Computed values

According to r²SCAN+rVV10, an unsupported 5-cation-layer Hf0.5Zr0.5O2 (-111) slab cleaved from the monoclinic P21/c phase (Hf planes alternating with Zr planes, each surface with 4 excess O bound as peroxo species per 44 Å² cell) (remark: not checked against measurements; rough) has a triplet energy relative to the singlet of 3.5 eV. At the r²SCAN+rVV10 level, a free-standing (110) film of 6 cation layers cut from tetragonal (P42/nmc) ZrO2 (indexed on a 3.6 × 3.6 × 5.2 Å cell, with 1 × (3 O replaced by 2 N) on each face per 26 Å² cell) (remark: not checked against measurements; only metastable; rough) shows a triplet energy relative to the singlet of 3.3 eV. According to r²SCAN+rVV10, an unsupported 8-cation-layer HfO2 (110) slab cleaved from the monoclinic P21/c phase (added O coverage of 3 per 38 Å² on each face, bound as peroxide) (remark: not checked against measurements; rough) has a triplet energy relative to the singlet of 3.8 eV. According to r²SCAN+rVV10, an unsupported (110) nanosheet of 3 cation layers taken from the Pbcn polymorph of TiO2 (isostructural with α-PbO2) (indexing cell: 4.5 × 5.5 × 4.9 Å, adsorbates: none) (remark: not checked against measurements; rough) has a triplet energy relative to the singlet of 3.3 eV.